First-principles data

At the PBEsol ΔSCF on r²SCAN+rVV10 geometries level, a surface Hf atom (bonded to 5 O, and to F of the adsorbate; 0.9 Å below the adsorbate-free surface's top heavy atom; one of 2 alike) beside reacted F2 (split into 2 × F (on Hf)) on HfO₂(001) (monoclinic, clean surface) (surface coverage 0.95 nm⁻²) (remark: its lab check passed, but had no case like this; the surface is metastable, as it has a lower form; its calibration, in a metal, may not carry over; other products may be lower; less sure for a transition metal in a compound) shows a core-level Hf 4f7/2 binding energy (from the vacuum level of the adsorbate-free surface, calibrated to one measured line) of 22.12 eV.